Simulation summary

compound	space group	case	method	remark	result	experimental value
MgPtPdGe	F$\bar{4}$3m	-	MS-B86bl	-	density of states within about 0.2 eV of the Fermi level 0.418 states/eV per atom; mean Fermi velocity 6.878 10⁵ m/s	-
Ba$_{3}$Mg$_{4}$La	P4/mmm	(110) slab, 5.9 Å thin film	HSEsol	-	density of states within about 0.2 eV of the Fermi level 1.049 states/eV per atom	-
ScTe$_{3}$	Cmcm	freestanding sheet, 2L	rVV10	-	density of states within about 0.2 eV of the Fermi level 0.306 states/eV per atom	-
Ru$_{2}$Ni$_{3}$Cu$_{2}$	R3m	(11$\bar{2}$0) slab, 3.9 Å thin film	r2SCAN meta-GGA	-	density of states within about 0.2 eV of the Fermi level 0.942 states/eV per atom; spin polarisation near the Fermi level -37.97 %; largest spin moment on one atom 0.879 μB	-
Ag5Al2	I4/mmm	(110) surface, 6.5 Å film	r2SCAN meta-GGA	doubtful	density of states within about 0.2 eV of the Fermi level 0.269 states/eV per atom	-
TiNiAl$_{2}$	P4/mmm	-	PBEsol+SOC	-	density of states within about 0.2 eV of the Fermi level 0.508 states/eV per atom	-
Zr$_{2}$N	I4$_{1}$/amd	(001) slab, 9.5 Å thin film	MS1	-	density of states within about 0.2 eV of the Fermi level 0.465 states/eV per atom	-
Pt$_{4}$Cu$_{5}$	I4/mmm	(100) slab, 15.8 Å thin film	HSE06 hybrid DFT	-	density of states within about 0.2 eV of the Fermi level 0.429 states/eV per atom	-
Mg$_{4}$La$_{2}$PtAg	Amm2	(110) slab, 3.9 Å thin film	HSEsol	-	density of states within about 0.2 eV of the Fermi level 0.704 states/eV per atom	-
HfAuN	Pmmn	-	DFT-LDA	-	density of states within about 0.2 eV of the Fermi level 0.158 states/eV per atom	-
Fe$_{4}$Co$_{3}$PtNi$_{2}$	Amm2	-	HISS	-	density of states within about 0.2 eV of the Fermi level 0.270 states/eV per atom; spin polarisation near the Fermi level -25.65 %; largest spin moment on one atom 3.388 μB	-
Sr$_{2}$Ag$_{2}$Ge	C2/c	-	SOGGA	-	density of states within about 0.2 eV of the Fermi level 0.254 states/eV per atom	-
SrRhGa3	I4mm	(100) surface, 6.5 Å film	HSEsol	-	density of states within about 0.2 eV of the Fermi level 0.522 states/eV per atom	-
L21 MnCu$_{2}$Al	-	-	GGA-PBEsol	-	density of states within about 0.2 eV of the Fermi level 0.344 states/eV per atom; mean Fermi velocity 7.324 10⁵ m/s; spin polarisation near the Fermi level -1.74 %; largest spin moment on one atom 3.357 μB	ordered moment 4 μB (Heusler, for Mn)
Ti$_{2}$CrRh	P4/mmm	-	vdW-DF3-opt2	-	density of states within about 0.2 eV of the Fermi level 0.801 states/eV per atom; mean Fermi velocity 3.155 10⁵ m/s	-
NbV$_{6}$Mo$_{2}$	C2/m	(100) slab, 9.1 Å thin film	r2SCAN meta-GGA	-	density of states within about 0.2 eV of the Fermi level 1.123 states/eV per atom	-
NbInS$_{2}$	P$\bar{6}$m2	(11$\bar{2}$0) slab, 9.8 Å thin film	GGA-PBEsol	doubtful	density of states within about 0.2 eV of the Fermi level 0.323 states/eV per atom	-
RaN$_{2}$	C2/c	(010) slab, 6.7 Å thin film	rMS-RPBEl	-	density of states within about 0.2 eV of the Fermi level 0.651 states/eV per atom	-
orthorhombic cobalt diselenide	-	(010) slab, 11.4 Å thin film	DFT-LDA	-	density of states within about 0.2 eV of the Fermi level 0.475 states/eV per atom	-
V$_{2}$Sn$_{2}$S$_{3}$Se$_{5}$	Cm	freestanding sheet, 2L	DFT-LDA	-	density of states within about 0.2 eV of the Fermi level 0.440 states/eV per atom; largest spin moment on one atom 0.009 μB	-
La$_{4}$Ir$_{2}$Rh	C2/m	-	v2-sregTM	-	density of states within about 0.2 eV of the Fermi level 0.620 states/eV per atom	-
Co$_{2}$PtNi$_{3}$Al$_{6}$	P2/m	(100) slab, 6.1 Å thin film	r2SCAN meta-GGA	doubtful	density of states within about 0.2 eV of the Fermi level 0.412 states/eV per atom; spin polarisation near the Fermi level -14.75 %	-
Mg$_{3}$RhGa$_{2}$	Immm	(001) slab, 7.7 Å thin film	WC	-	density of states within about 0.2 eV of the Fermi level 0.527 states/eV per atom	-
Sc$_{4}$ZrZn	P4/mmm	(110) slab, 4.5 Å thin film	HSE06 hybrid DFT	-	density of states within about 0.2 eV of the Fermi level 0.802 states/eV per atom	-